Within r²SCAN, Mg3NiSi3 (magnesium nickel silicide) (#12) is found to have an E_form of -0.22 eV/atom.